Calculated properties

We ran RPBE on Sc at the symmetric Σ7 [-111] tilt grain boundary on the (321) plane in bcc Mo (one solute atom per 0.93 nm²) (remark: the same calculation in r2SCAN missed its lab check) and found that its segregation energy at the preferred site with respect to the substitutional position in bulk Mo (negative = exothermic) is -0.73 eV.